| Crystal | Space group | Functional | Result |
|---|---|---|---|
| Bi2S2Te | I4/mmm | PBEsol | formation energy -0.17 eV/atom |
| Al2Ga2N3P | Cm | MACE-MPA-0 (machine-learned potential) | shear modulus (Hill average) 63.69 GPa; Young's modulus (Hill average) 162.5 GPa; Poisson's ratio (Hill average) 0.276; Vickers hardness (empirical estimate) 9.617 GPa; longitudinal speed of sound in a polycrystal 7.075 km/s; transverse speed of sound in a polycrystal 3.938 km/s |